Simulation summary

We ran CCSD(T) with measured sublimation enthalpies on the reaction Ru(CH3)Cp(CO)2(g) + 6 NH3(g) → Ru(s) + 6 HCN(g) + 2 CO(g) + 10 H2(g) and found that its reaction enthalpy at 298 K is 10.82 eV. We ran RPBE//r2SCAN+rVV10 on the reaction O-H* + Hf(NMe2)4 → O-Hf(NMe2)3* + HNMe2 (with further changes of bonds; Hf(NMe2)4 = tetrakis(dimethylamido)hafnium) on TiN(111), with a full layer of O in the places of the next N, and H on one O in three (0.93 nm² cell) (remark: not checked against measurements; other bonds change too; the gaseous product is hardly bound there) and found that its reaction energy (from the separated reactants to the adsorbed products) is 0.25 eV. We ran DD-PBE0 on HSE06 geometries on La on Hf's site in HfZrO4 [Pc] (polar orthorhombic phase, Hf and Zr in alternate (001) planes, charge 0, spin 1/2, about C1 symmetry, nucleus: La with 8 O at 2.22 to 3.03 Å, part of the defect, 4.7 Å from the atom with the most spin) (remark: a lower, rearranged state exists; the defect's images may have set the spin's place; the isotropic part lacks core polarization) and found that its isotropic ¹³⁹La hyperfine coupling a is 36.0 MHz and its axial ¹³⁹La hyperfine coupling b (A∥ = a + 2b) is 19.1 MHz. We ran r2SCAN+rVV10 on rescaled r2SCAN geometries on O bound to a monovacancy in W [Im-3m, cubic] (nearest neighbors of O: 5 W) (remark: not checked against measurements) and found that its binding energy of interstitial O to the vacancy (positive if they attract, without zero-point energy) is 3.41 eV and its binding energy of interstitial O to the vacancy (positive if they attract, with zero-point energy from r2SCAN) is 3.45 eV. When substitutional La (La_{Al}) in Al [Fm-3m, cubic] is calculated with r2SCAN + defect scattering theory, the residual resistivity in the dilute limit is 6.32 μΩ cm per at.%. We ran r2SCAN+rVV10 on aniline adsorbed on amorphous Al2O3 with 7.2 OH per nm² (molecularly adsorbed at 0.90 per nm²) (remark: not checked against measurements; one small patch, and a learned potential made the glass; the surface is metastable, as it has a lower form) and found that its adsorption energy (negative if bound) is -1.44 eV. When a surface Hf atom (bonded to 6 O, and to S of the adsorbate; 1.3 Å below the adsorbate-free surface's top heavy atom) beside reacted EtSH (split into C2H5S (on Hf) and H (on O)) on clean (-111) face of HfO2 in the monoclinic phase (surface coverage 0.76 nm⁻²) is calculated with PBEsol ΔSCF on r2SCAN+rVV10 geometries (remark: its lab check passed, but had no case like this; its calibration, in a metal, may not carry over; other products may be lower; less sure for a transition metal in a compound), the core-level Hf 4f7/2 binding energy (from the vacuum level of the adsorbate-free surface, calibrated to one measured line) is 21.06 eV. We ran CCSD(T)//ωB97X-D3(BJ) on the gas-phase ion-pair formation e⁻ + SiHEt3 → SiEt3⁺ + H⁻ + e⁻ (remark: not checked against measurements) and found that its thermochemical threshold energy at 0 K is 9.33 eV. When the gas-phase dissociative electron attachment e⁻ + SnH2Et2 → SnHEt2 + H⁻ is calculated with PBE0-D3(BJ)//ωB97X-D3(BJ) (remark: not checked against measurements), the thermochemical threshold energy at 0 K is 2.51 eV. When CH2/m-ZrO2(-111) (clean surface) (molecularly adsorbed at 0.75 per nm²) is calculated with r2SCAN+rVV10, the deformation energy of the surface is 0.62 eV, the deformation energy of the adsorbate is 0.20 eV, the interaction energy of the deformed adsorbate and surface is -3.78 eV, the nonlocal dispersion term of the adsorption energy is -0.12 eV, the zero-point energy change on adsorption is 0.25 eV and the highest harmonic wavenumber of the adsorbate is 3097 cm-1. When substitutional O (O_{C}) in diamond (C) (net charge -2 per defect, number density 1 x 10^20/cm^3, scattering by free charge carriers excluded) is calculated with HSE06 (partly with r2SCAN force constants) + T-matrix and Boltzmann transport (remark: the same calculation in r2SCAN missed its lab check on dopants that give free carriers; from a small supercell, whose images affect the defect strongly), the mean phonon-defect scattering rate from the mass change alone (4 THz) is 0.0045 ns⁻¹, the mean phonon-defect scattering rate from the mass change alone (6 THz) is 0.025 ns⁻¹, the mean phonon-defect scattering rate from the mass change alone (8 THz) is 0.085 ns⁻¹, the mean phonon-defect scattering rate from the mass change alone (12 THz) is 0.60 ns⁻¹, the mean phonon-defect scattering rate from the mass change alone (16 THz) is 3.7 ns⁻¹ and the mean phonon-defect scattering rate from the mass change alone (24 THz) is 10 ns⁻¹. When Ge substituting for Zn (Ge_{Zn}) in sphalerite ZnSe is calculated with r2SCAN with HSE06 band edges, the zero phonon line (hole capture at charge 0) is 1.27 eV, the relaxation energy (hole capture at charge 0) is 0.40 eV, the mean phonon energy (hole capture at charge 0) is 21 meV, the lower bound on the Huang Rhys factor (hole capture at charge 0) is 18.7, the classical barrier to nonradiative capture (hole capture at charge 0) is 0.48 eV and the emission width at 300 K (hole capture at charge 0) is 0.35 eV.